DFT results

| Compound | Theory | Remark | n-type barrier height [eV] |
|---|---|---|---|
| Fe2B(101) (I4/mcm)/GeTe(11-20) (R3m) | r2SCAN+rVV10 with HSE06 band edges | this method failed a lab check: a barrier's change between two metals on one substrate | 0.65 |